non-crystalline MoO3 bearing 4.1 surface OH per nm² as a stand-in for the native oxide of Mo metal in comparison with non-crystalline SiO2 bearing 4.1 surface OH per nm², initial uptake of dimethylbis(methylcyclopentadienyl)hafnium with no inhibitor, precursor supplied at 10 Pa by transition-state theory on r2SCAN+rVV10 (no better than guessing on published processes) (remark: this method missed its lab check on sticking probabilities; first steps on ideal surfaces, not a film's selectivity; one patch of a glass that a learned potential made; the slab has a lower form; this approach missed its lab check on selectivity; uptake on oxidised Mo is rough) -> decimal log of the ratio of uptake rates on oxidized Mo and on SiO2 at 150 °C 0.3, decimal log of the ratio of uptake rates on oxidized Mo and on SiO2 at 250 °C 0.5, decimal log of the ratio of uptake rates on oxidized Mo and on SiO2 at 350 °C 0.5